DFT results

r2SCAN gives the (101) facet of In4AuPd [#123] (7.4 Å slab) a work function of 4.2 eV.

r2SCAN+rVV10 gives the (100) facet of tetragonal Heusler Rh2MnSb (4.1 Å slab) a work function of 4.3 eV.

PBEsol gives the (11-20) facet of ZnRh4Zr2Sc [#166] (11.2 Å slab) a work function of 4.2 eV.

HSE06 predicts that the (010) facet of GaIn2Mg3 [#65] (20.4 Å slab) has a work function of 3.8 eV.

HSE06 gives the (0001) facet of V3N2 [#167] (9.4 Å slab) a work function of 5.4 eV.

HSE06 predicts that the (001) facet of Mn4NbP2 [#136] (9.0 Å slab) has a work function of 4.3 eV.

PBEsol gives a slab cut parallel to the (010) plane of Sn2In3Mg (around 14 Å in thickness, indices relative to the ordered structure's axes) a work function of 4.2 eV.

r2SCAN predicts that a (110) film of Sr3MgIn2 (about 9 Å thick) has a work function of 3.1 eV.

PBEsol gives the (11-20) facet of GaBa [#194] (11.2 Å slab) a work function of 2.7 eV.

PBEsol gives the (010) facet of Ni3Pt3Co [#44] (9.0 Å slab) a work function of 5.3 eV.

WC gives the (010) facet of ordered Hf0.5Zr0.5N [#12] (7.9 Å slab) a work function of 3.8 eV.

r2SCAN+rVV10 gives the (10-10) surface of Sr2RuGa3 [P63/mmc] (9.9 Å film) a work function of 2.3 eV.

optPBE-vdW gives the (11-20) surface of YScAsTe [R3m] (10.0 Å film) a work function of 3.7 eV.

HSE06+D3(BJ) predicts that the (001) facet of CuP2 [#14] (3.4 Å slab) (remark: doubtful) has a work function of 5.5 eV.

PBEsol predicts that the (100) facet of Mn2CrSrF8 [#65] (3.5 Å slab) (remark: not the ground state) has a work function of 4.3 eV.

HSE06 gives the (100) facet of AlRu3Sc2 [#65] (6.5 Å slab) a work function of 4.3 eV.

vdW-DF-C09 predicts that a slab cut parallel to the (100) plane of RhRuTaGe (about 8 Å thick, with iridium in place of the outermost rhodium) has a work function of 4.6 eV.

HSE06 gives the (010) facet of Mo3ZrC2N2 [#12] (4.4 Å slab) a work function of 4.3 eV.

HSE06 predicts that the (10-10) facet of NbTiGe [#189] (17.8 Å slab) has a work function of 4.2 eV.

r2SCAN predicts that a slab cut parallel to the (100) plane of Rh2Zr (about 11 Å thick, with platinum in place of the outermost rhodium) has a work function of 4.1 eV.

PBEsol predicts that the (110) facet of AlCo2Mo [#225] (8.2 Å slab) has a work function of 4.8 eV.

PBEsol predicts that the (001) surface of V4W5 [C2/m] (13.0 Å film) has a work function of 3.7 eV.

PBEsol predicts that the (101) surface of RuCo4Al5 [P4/mmm] (11.2 Å film) has a work function of 4.2 eV.

HISS predicts that the (11-20) surface of SrYPt2P2 [P-3m1] (8.2 Å film) has a work function of 4.2 eV.